Calculated properties

PET-MAD-S 1.6 (machine-learned potential) gives BiSbO4 [P-1, #2] (at 5 GPa) an enthalpy relative to the P-4m2 phase of -318.8 meV atom⁻¹.
SevenNet-0+D3(BJ) (machine-learned potential) predicts that AlTaO4 [C2/c] (at 3 GPa) has an enthalpy relative to the P-4m2 phase of -170.1 meV atom⁻¹.